- near-interface Ge dangling bond with two Si and one Ge back-bonds at SiO$_{2}$ on strain-relaxed Si$_{0.75}$Ge$_{0.25}$(001), 0.9 Å into the Si0.75Ge0.25 from interface 1, total charge 0, reaction: Ge• + HCl → Ge-Cl + H: LC-ωPBE (remark: one path at one site in one model; the released atom ends up bonded, not free; an end point may not be fully relaxed; the path dips below its start; the path dips below its end; the products have a lower arrangement; not checked against measurements) energy change of the reaction (products minus reactants) -0.22 eV
- normal Si-N bond near the interface of a nitrided SiO$_{2}$ layer on the polar faces of 4H-SiC, 0.3 Å into the amorphous SiO2 from interface 1, the Si face, (0001), of 4H-SiC against nitrided SiO2, total charge 0, reaction: Si-N + NH3 → Si-NH2 + H-N: HISS (remark: one path at one site in one model; not checked against measurements) energy change of the reaction (products minus reactants) 2.45 eV
- regular Si-O bond near the interface of nitrided SiO$_{2}$ on the Si(001) surface, 0.9 Å into the amorphous SiO2 from interface 1, total charge 0, reaction: among the atoms of Si-O + HF, a step that breaks F-H and forms Si-F and O-H: r²SCAN+rVV10 (remark: one path at one site in one model; not checked against measurements) energy change of the reaction (products minus reactants) 1.00 eV
- near-interface oxygen vacancy in a-Al$_{2}$O$_{3}$/a-SiO$_{2}$, 6.1 Å into the amorphous SiO2 from interface 1, total charge 0, reaction: among the atoms of Si-Si + H2O, a step that breaks O-H and forms Si-H: HISS (remark: one path at one site in one model; may include a change elsewhere in the stack; the start is hardly a minimum; not checked against measurements) energy change of the reaction (products minus reactants) -3.74 eV
- near-interface Si dangling bond backed by three Si, HfSiO$_{4}$ on Si(001), 0.5 Å into the Si from interface 2, the lower (001) face of Si against HfSiO4, total charge 0, reaction: Si• + HCl → Si-Cl + H: RPBE (remark: one path at one site in one model; the released atom ends up bonded, not free; not checked against measurements) energy change of the reaction (products minus reactants) -1.16 eV
- regular oxygen atom near the interface of HfO$_{2}$ on silicon(001), 0.1 Å into the amorphous HfO2 from interface 2, the lower (001) face of Si against HfO2, total charge +1, reaction: H in a bond of the channel → H on the interface's O: r²SCAN (remark: one path at one site in one model; an end point may not be fully relaxed; the path dips below its end; not checked against measurements) energy change of the reaction (products minus reactants) 0.52 eV
- O vacancy near the interface of amorphous Al$_{2}$O$_{3}$ on monolayer WSe$_{2}$, 3.2 Å into the amorphous Al2O3 from interface 1, total charge +1, reaction: H in the O vacancy → the vacancy + H on a nearby anion: HSE06+D3(BJ) (remark: one path at one site in one model; an end point may not be fully relaxed; may include a change elsewhere in the stack; the path dips below its end; not checked against measurements) energy change of the reaction (products minus reactants) 2.23 eV
- near-interface Ge dangling bond (back bonds: 2 Ge, 1 O) in GeO$_{2}$ on Ge(001), 0.9 Å into the Ge from interface 1, total charge 0, reaction: among the atoms of Ge-Cl + H2O, a step that breaks Ge-Cl and O-H and forms Ge-O, Ge-Cl, Ge-O and O-H: r²SCAN (remark: one path at one site in one model; may include a change elsewhere in the stack; not checked against measurements) energy change of the reaction (products minus reactants) -0.18 eV
- regular Al–O bond near the Al$_{2}$O$_{3}$/As-terminated In$_{0.5}$Ga$_{0.5}$As(001) interface, 1.0 Å into the amorphous Al2O3 from interface 1, the upper As-terminated (001) face of In0.5Ga0.5As against Al2O3, total charge 0, reaction: Al-O + HCl → Al-Cl + H-O: HISS (remark: one path at one site in one model; the bonds that change differ from those named; an end point may not be fully relaxed; the path dips below its start; not checked against measurements) energy change of the reaction (products minus reactants) -0.54 eV
- a regular Si-O bond near the interface of orthorhombic Hf0.5Zr0.5O2(100) on amorphous SiO2, 0.6 Å into the amorphous SiO2 from interface 1, total charge 0, reaction: among the atoms of Si-O + NH3, a step that breaks Hf-O, Hf-O and N-H and forms Hf-O and O-H: HSE (remark: one path at one site in one model; not checked against measurements) energy change of the reaction (products minus reactants) 2.46 eV
- an As dangling bond (backed by two Ga) near the interface of Al2O3 on As-terminated GaAs(001), 0.7 Å into the GaAs from interface 1, the upper As-terminated (001) face of GaAs against Al2O3, total charge 0, reaction: among the atoms of As-H + H2O, a step that breaks As-H and O-H and forms As-As, Al-O and H-H: r²SCAN (remark: one path at one site in one model; not checked against measurements) energy change of the reaction (products minus reactants) -0.66 eV